Calculated properties

ordered MoS₁.₅Te₀.₅, 2D slab by RPBE (remark: doubtful) → ionization energy 4.84 eV